First-principles data

compound	space group	case	method	remark	result	experimental value
tetragonal NiCs$_2$BrCl$_5$	I4mm	-1.2% equibiaxial strain in (001)	sX-LDA	-	calculated smallest direct gap 1.608 eV	-
tetragonal Ni$_2$La$_3$O$_6$	I4/mmm	external pressure of 8 GPa	PBEsol	doubtful: two programs disagree under PBEsol	density of states within about 0.4 eV of the Fermi level 0.428 states/eV per atom	-
trigonal Zr$_{27}$O$_{49}$	P3m1	-	HSE12	-	calculated smallest direct gap 0.935 eV	-
tetragonal CrSrF$_4$	I4/mcm	AFM, alternating (101) planes	r2SCAN	-	density 4.066 g/cm³; mean distance to the nearest neighbour 2.057 Å	CrSrF4 (I-4c2): density = 4.07 g/cm³ (X-ray density, X-ray diffraction)
Mn3AsCl2Br	Pm	-0.5% biaxial strain in the (010) plane	PBEsol	-	volume 27.2 Å³/atom	-
D019 GaFe$_3$	-	under biaxial strain of -3% in the (0001) plane, other dimensions fixed	r2SCAN	doubtful: the average over energy may be far from the value at the Fermi level itself, and can even change the other way	density of states within about 0.2 eV of the Fermi level 0.437 states/eV per atom	-
hexagonal Au$_5$W	P$\bar{6}$2m	-	AM05	-	density of states within about 0.2 eV of the Fermi level 0.567 states/eV per atom	-
tetragonal Pd$_8$Te	I4/mmm	uniaxial strain ε = +2.25% along [110]	BEEF-vdW	-	density of states within about 0.2 eV of the Fermi level 1.022 states/eV per atom	-